Computed values

## BaSi5BO2N7 (P1)
r²SCAN results
formation energy per atom: -1.67 eV atom⁻¹